First-principles data

compound; space group; system; method; result
InNbMoO7; P21/m; -; G₀W₀@r2SCAN; bandgap calculated with G0W0 4.04 eV
Pb6Y2HfSn2Te13; P-1; -; HSE06 with spin-orbit coupling; theoretical E_gap 0.88 eV
BaThSc2OsGeN; P4/nmm; -; r²SCAN; "γ (most stable face and termination) 0.21 J/m^2; work function Φ for the most stable facet and termination 1.74 eV"
Pt3Hg2Zn2; C2/m; -; LDA; net magnetic moment μ 0.00 μB per atom
Y4C7; P21/c; (10-2) surface; r²SCAN; surface energy σ 0.92 J/m^2
MgSi2O5; Pbcn; -; r²SCAN; bulk modulus K 97 GPa
Hf5In3; P63/mcm; -; r²SCAN; bulk modulus K 113 GPa
La2SnBi; Cmcm; -; r2SCAN+rVV10; net magnetic moment μ 0.00 μB per atom
V3As2O9; P4bm; double counting: following, kelvin: 600; r2SCAN+DMFT at 600 K; proportion of states on the magnetic ions at the poorer edge of the DMFT band gap, defined as 0 if the gap is absent or set by a broad band 80 %
Mg5NbRh4(010); Cmmm; -; learned potential, on a structure that it relaxed and DFT didn't; E_ads of CO (MLIP energy and geometry, no DFT relaxation) -0.22 eV
Mg2SeS; Pmmn; -; SCAN; net magnetic moment μ 0.00 μB per atom
Au2As3(010); C2/m; slab: large; the study of adsorption in BEEF-vdW (on RPBE's structures); "Bayesian error estimate for the COOH adsorption energy (BEEF-vdW) 0.20 eV; Bayesian error estimate for the HCOO adsorption energy (BEEF-vdW) 0.25 eV; σ_BEEF-vdW(ΔE_ads(COOH) − ΔE_ads(HCOO)) 0.09 eV"
Tl6W2TeO18; P321; -; r2SCAN+rVV10; "crystallographic density Dx 9.35 g/cm^3; energy above the convex hull of competing phases 45 meV atom⁻¹; cohesive energy Ec 4.46 eV atom⁻¹"
Mg4TiN4; Cmcm; neutral N-site vacancy; r²SCAN; M_tot(with vacancy) − M_tot(pristine) 1 μB
KY2Au4; I4/mmm; (001) surface; r²SCAN; work function Φ 1.23 eV
Pb2Lu11Y11O36; Pm; -; r²SCAN; net magnetic moment μ 0.00 μB per atom
ScRhO3; Pnma; -; HSE06; "theoretical Eg^dir 2.88 eV; theoretical band gap including spin-orbit coupling 2.87 eV"
Y3FeO6(110); Cmc2_1; -; r²SCAN; VBM depth below vacuum 4.71 eV
CdSeS; P213; -; r2SCAN+rVV10; "crystallographic density Dx 5.46 g/cm^3; energy above the convex hull of competing phases 51 meV atom⁻¹; cohesive energy Ec 2.84 eV atom⁻¹"
NaMg2InTe4; I-42m; -; r2SCAN+rVV10; bulk modulus K 32 GPa
ScHf8TiN12; C2/m; -; r²SCAN; "shear modulus 160 GPa; Young's modulus 388 GPa"
Sc4Ge2AsSe; R-3m; non-spin-polarized; r²SCAN; formation energy -1.26 eV atom⁻¹
Sc6Ti20IrN27; Fm-3m; neutral N vacancy, N-rich; r²SCAN; formation enthalpy 1.70 eV
Y6ThSe8(101); Cmmm; slab: large; r²SCAN; hydrogen adsorption energy calculated with the r²SCAN functional -0.18 eV